First-principles data

MnPtGe (Pnma)
functional: DFT-r2SCAN
unsigned quadrupole coupling constant (QCC) of Ge: 28.1 MHz
highest nuclear quadrupole resonance frequency of germanium: 4.36 MHz

Hf2ZrSe6 (C2/m)
functional: r2SCAN+rVV10
unsigned quadrupole coupling constant (QCC) of Zr: 8.67 MHz
highest nuclear quadrupole resonance frequency of zirconium: 2.60 MHz

Au2Ga2Se3S (C2)
functional: DFT-r2SCAN
unsigned quadrupole coupling constant (QCC) of S: 12.7 MHz
highest nuclear quadrupole resonance frequency of sulfur: 6.39 MHz

Sr2InGaTe5 (Cmc21)
functional: r2SCAN+rVV10
unsigned quadrupole coupling constant (QCC) of Ga: 8.48 MHz
highest nuclear quadrupole resonance frequency of gallium: 4.80 MHz

RbCuTiTe2Se (P21/m)
functional: r2SCAN+rVV10
unsigned quadrupole coupling constant (QCC) of Cu: 1.93 MHz
highest nuclear quadrupole resonance frequency of copper: 1.09 MHz
Vzz(Ti): -2.23 ×10²¹ V/m²
titanium electric field gradient (EFG) asymmetry parameter: 0.01
unsigned quadrupole coupling constant (QCC) of Ti: 13.3 MHz
highest nuclear quadrupole resonance frequency of titanium: 2.85 MHz

C9H22ClNO6 (P-1)
functional: r2SCAN+rVV10
unsigned quadrupole coupling constant (QCC) of Cl: 7.48 MHz
highest nuclear quadrupole resonance frequency of chlorine: 4.01 MHz

Pd8InSb2 (Cm)
functional: DFT-r2SCAN
unsigned quadrupole coupling constant (QCC) of Sb: 81.8 MHz
highest nuclear quadrupole resonance frequency of antimony: 23.5 MHz

SrPt5Al2 (Immm)
functional: DFT-r2SCAN
unsigned quadrupole coupling constant (QCC) of Al: 7.07 MHz
highest nuclear quadrupole resonance frequency of aluminum: 1.89 MHz